{"formula": "Ru (elemental ruthenium)", "sg": "P6₃/mmc", "case": "solute Ag on the (0001) surface, unreconstructed, B-type step (close-packed, triangular microfacet) on the vicinal (011̄9) surface, mean terrace width 10.5 Å, alternating A and B steps, one Ag per 8.1 Å of step edge", "xc": "DFT (PBEsol)", "remark": "not checked against measurements", "step binding energy (most stable step site vs. most stable terrace site, positive if the step is favored) [eV]": 0.31, "change in step formation energy per unit length when Ag moves from a terrace site to a step site [meV/Å]": -39, "log₁₀(θ_step/θ_terrace) for the most favorable step and terrace sites in the dilute Boltzmann limit at 25 °C": 5.3, "log₁₀(θ_step/θ_terrace) for the most favorable step and terrace sites in the dilute Boltzmann limit at 200 °C": 3.3, "log₁₀(θ_step/θ_terrace) for the most favorable step and terrace sites in the dilute Boltzmann limit at 400 °C": 2.3}
{"formula": "gaseous SiH3(CH2Ph)", "case": "name: (benzyl)silane", "xc": "binary-encounter-Bethe (BEB) theory on Hartree-Fock orbitals with an ωB97M-V threshold", "remark": "not checked against measurements", "total ionization cross section at an incident electron energy of 70 eV [Å²]": 19.1, "total ionization cross section at an incident electron energy of 100 eV [Å²]": 18.4, "total ionization cross section at an incident electron energy of 200 eV [Å²]": 14.4, "total ionization cross section at an incident electron energy of 500 eV [Å²]": 8.34, "total ionization cross section at an incident electron energy of 1000 eV [Å²]": 5.03}
{"formula": "Al₂O₃ film on the As-terminated In₀.₅Ga₀.₅As(001) substrate", "case": "As atom (bonded to 1 As at 2.55 Å, 1 Ga at 2.59 Å and 1 In at 2.76 Å; 0.0 Å from the defect's centre; 0.9 Å into the In0.5Ga0.5As from the interface) at an As dangling bond (backed by one Al, one Ga and one In) (charge +1; 0.9 Å into the In0.5Ga0.5As from the interface) in a stack", "xc": "HSE06 ΔSCF", "remark": "atoms' shifts narrowly missed their lab check; one small model of the interface; the alloy is an ordered stand-in; atoms move off their sites; the defect has rebonded away from its first site", "As 3d BE shift vs. the same atom without the defect [eV]": 0.07}
{"formula": "antiparallel bilayer of MoSe2 in AbA BaB stacking", "case": "bottom-up stacking notation, uppercase anions", "xc": "rev-vdW-DF2", "remark": "not checked against measurements", "wavenumber of the rigid-layer shear mode [cm-1]": 18.2, "layer-breathing mode (LBM) frequency for rigid layers [cm-1]": 31.0}
{"formula": "low-density non-crystalline InGaZnO₄ (mass density 5.24 g/cm³)", "case": "Ga atom (bonded to 4 O at 1.81 to 1.85 Å), quenched structure 5, no defects", "xc": "HSE06 on r²SCAN geometries", "remark": "such values missed their lab check; a learned potential made the glass", "NQCC C_Q for Ga-71 [MHz]": 13.1}
{"formula": "In-doped layered hexagonal AlN (8.33% of cation sites, layers held flat)", "case": "zero pressure, one Al₄₄In₄N₄₈ SQS", "xc": "HSE06 on r²SCAN+rVV10 geometries", "remark": "not checked against measurements", "VBM relative to wurtzite, aligned at the anions [eV]": 1.05, "shift of the conduction band minimum from its wurtzite-phase value, referenced to the anions [eV]": 0.32}
{"formula": "interstitial H in amorphous In-Ga-Zn oxide (In:Ga:Zn = 4:2:3)", "case": "168-atom sample no. 4, Fermi level at the conduction band minimum, against ½H2", "xc": "HSE06 (relaxed in HSE06)", "remark": "a learned potential made the glass; not checked against measurements; includes a lasting rearrangement of the glass", "energy of formation at the most favourable site as a hydroxyl group with two neighbouring trapped electrons (charge -1) [eV]": 0.02}
{"formula": "As_2O≡Ga• centre near the interface of Al₂O₃ on Ga-terminated GaAs(001)", "case": "0.8 Å into the GaAs from interface 1, the upper cation-terminated (001) face of GaAs against Al2O3, total charge 0, reaction: Ga-H → bare Ga + H in a nearby bond", "xc": "HISS + transition-state theory with a kT/h prefactor", "remark": "one path at one site in one model; the bonds that change differ from those named; a higher saddle may be missing; more than one step, with one saddle converged; not checked against measurements", "log10(k_f/s⁻¹) with zero-point energy correction at 125 °C": -15.8, "log10(k_f/s⁻¹) with zero-point energy correction at 400 °C": -3.9, "common logarithm of the zero-point-corrected back-reaction rate in s⁻¹ at 125 °C": 4.2, "common logarithm of the zero-point-corrected back-reaction rate in s⁻¹ at 400 °C": 8.0}
{"formula": "metal-ferroelectric-metal stack of (001)-oriented P4mm PbZr₀.₅Ti₀.₅O₃ and Al(001) electrodes at zero bias", "case": "17 cation planes thick, ending in (Zr,Ti)O2, ordered alloy, fcc Al strained to fit the film, abrupt single-domain model, planes counted from the interface that the polarization points away from", "xc": "r²SCAN+rVV10", "remark": "not checked against measurements", "Fermi-level density of states of cation layer 7 [per eV per cation]": 0.0054, "Fermi-level density of states of cation layer 8 [per eV per cation]": 1.4e-05, "Fermi-level density of states of cation layer 9 [per eV per cation]": 0.00013, "Fermi-level density of states of cation layer 10 [per eV per cation]": 6.6e-07, "Fermi-level density of states of cation layer 11 [per eV per cation]": 1.5e-05, "Fermi-level density of states of cation layer 12 [per eV per cation]": 5.3e-06}
{"formula": "substitutional Pd on the Mo site in freestanding 2H-MoS₂ monolayer", "xc": "HSE06 hybrid DFT", "remark": "such values missed their lab check", "(+2/+1) level relative to the valence band maximum [eV]": -0.46, "(+2/+1) level's depth below the conduction band minimum [eV]": 2.68, "charge-state transition energy E(+2/+1) on the absolute vacuum scale [eV]": -6.84, "(+1/0) level relative to the valence band maximum [eV]": 0.52, "(+1/0) level's depth below the conduction band minimum [eV]": 1.70, "charge-state transition energy E(+1/0) on the absolute vacuum scale [eV]": -5.86}
{"formula": "dissociative electron ionisation of an isolated SbF₄ molecule giving neutral SbF₃, F⁺ and 2 outgoing electrons", "xc": "r²SCAN-D4//ωB97X-D3(BJ)", "remark": "not checked against measurements", "thermodynamic threshold (T = 0 K) [eV]": 19.41}
{"formula": "ferroelectric lithium metaniobate", "case": "Ta on the Nb site, atoms exchanged with reservoirs of the pure elements", "xc": "rev-vdW-DF2 with HSE06 band edges", "remark": "not checked against measurements", "formation energy for E_F in the middle of the band gap [eV]": -0.65, "favoured charge state with the Fermi energy at the middle of the band gap [e]": 0.00}
{"formula": "amorphous Ta₂O₅ surface bearing 4.7 OH groups per nm²", "case": "tetrakis(dimethylamido)hafnium adsorbed on a full inhibitor layer of trimethoxy(propyl)silane (bound by Si(nPr)(OMe)3 + H* → SiC5H13O2* + CH4O; 1.6 per nm²), 1.27 nm² periodic slab model", "xc": "transition-state theory on HSE06-D3(BJ)//r²SCAN+rVV10", "remark": "not checked against measurements; one patch of a glass that a learned potential made; the slab has a lower form; with estimated vibrations", "Arrhenius E_a for molecular desorption at 250 °C [eV]": 0.88, "log10 of the rate coefficient for molecular desorption in s⁻¹ at 150 °C": 8.6, "log10 of the rate coefficient for molecular desorption in s⁻¹ at 250 °C": 10.6, "log10 of the rate coefficient for molecular desorption in s⁻¹ at 350 °C": 12.0}
{"formula": "2H-tungsten(IV) selenide", "case": "C on the W site", "xc": "HSE06 hybrid DFT", "remark": "a charge may not be stable", "(+1/0) level relative to the valence band maximum [eV]": 0.03, "(+1/0) level's depth below the conduction band minimum [eV]": 1.48, "(-1/-2) level relative to the valence band maximum [eV]": 1.22, "(-1/-2) level's depth below the conduction band minimum [eV]": 0.29}
{"formula": "LiRh2Ge", "sg": "Fm-3m", "case": "r2SCAN structure", "xc": "LAK + Boltzmann transport with a constant mean free path", "remark": "the same calculation in r2SCAN missed its lab check", "ordinary Hall coefficient R_0 in the weak-field limit at 295 K (negative for electron-like carriers) [×10⁻¹⁰ m³/C]": 2.99}
{"formula": "the gas-phase ligand exchange B(CH3)3 + AlH3 → BH(CH3)2 + AlH2(CH3)", "xc": "CCSD(T)//ωB97X-D3(BJ)", "remark": "not checked against measurements", "reaction enthalpy ΔH_r (298 K) [kJ/mol]": 7.8}
{"formula": "Si-O bond breaking by H2O, with assistance from H₃PO₄, in the water-solvated Si(OSiH₃)₂Cl-OSiH₃ cluster model of SiO₂", "case": "explicit solvation by 3 further H2O, 1 mol dm⁻³ etchant, by an associative mechanism", "xc": "ωB97M-V/C-PCM//B3LYP-D4", "remark": "this method missed its lab check; in ωB97M-V/SMD it lies below a neighboring minimum, so is no barrier from that side", "free energy at 25 °C of the third activated complex (2 hydrogen transfers) with the separated reactants taken as zero [kJ/mol]": 60.9, "fourth transition-state free energy with respect to infinitely separated reactants (silicon–oxygen bond cleavage, 25 °C) [kJ/mol]": 57.1}
{"formula": "VSi2", "sg": "P6222", "case": "free-standing 0.74 nm thick (10-10) film, 11 atomic layers, both faces Si-terminated and cut 0.64 Å above the next Si layer", "xc": "RPBE on rescaled r²SCAN geometries", "remark": "this method missed its lab check on elements' work functions", "work function [eV]": 4.31}
{"formula": "CCHCH₂CCCH₂CHC* dissociation to CCHCH₂CCCHCHC* + H* at the (211) surface of rhodium", "xc": "rev-vdW-DF2", "remark": "this method missed its lab check", "activation energy from the adsorbed reactant [eV]": 0.56}
{"formula": "gaseous La(SiH3)Cl2⁻", "case": "doublet, anion of: dichloro(silyl)lanthanum", "xc": "ωB97X-D3(BJ)", "ZPVE [eV]": 0.652, "ω_max (harmonic) [cm-1]": 2088}
{"formula": "wurtzite GaN with Ca on 8.33% of the cation sites and Hf on 8.33% of the cation sites", "case": "(0001) film at 0% biaxial strain, one quasi-random Ga40Ca4Hf4N48 cell", "xc": "r2SCAN meta-GGA", "remark": "not checked against measurements", "c-axis longitudinal acoustic velocity with piezoelectric stiffening [km/s]": 7.05}
{"formula": "undercoordinated Si site (three C neighbors, one dangling bond) to which H has been added near the boundary between SiO₂ and 4H-SiC(112̄0)", "case": "interface 1, depth 0.8 Å on the 4H-SiC side", "xc": "TASK", "remark": "one site in one model; shallow levels aren't counted; a lower structure may be missing", "stable charge state across the 4H-SiC band gap [e]": 0.00}
{"formula": "fluorinated m-HfO₂(1̄11) with 18.3 F/nm²", "case": "reaction Hf(acnac)* + 3 F* → Hf vacancy + HfF3(acnac)(g) (acnac = 4-iminopent-2-en-2-olate) at a top Hf atom (originally bonded to already come out onto the surface, 6.3 Å from its site, and has 6 F), after surface restructuring, in a cell of 1.31 nm²", "xc": "r²SCAN+rVV10", "remark": "not checked against measurements; the surface has many rebuilt forms, and lower ones may exist; the surface is metastable, as it has a lower form", "energy to desorb the etch product [eV]": 3.47}
{"formula": "wurtzite AlN", "sg": "P63mc", "case": "Ge on Al's site, net spin 1 μB at charge 0 and 0 μB at charge -1", "xc": "HISS", "remark": "one charge is never the lowest (negative U); such values missed their lab check", "relaxation energy in charge state 0, from the equilibrium geometry of charge state -1 [eV]": 1.46, "relaxation energy in charge state -1, from the equilibrium geometry of charge state 0 [eV]": 2.02}